{"compound": "Ti in place of Hf at the (011) twin boundary in m-HfO2", "system": "substituting for Hf 3.6 Å from the boundary plane, charge state 0, 1 solute per 1.13 nm²", "method": "r²SCAN", "remark": "not checked against measurements", "solute segregation energy, referenced to a substitutional site in bulk HfO2 (negative values favour segregation) [eV]": 0.13}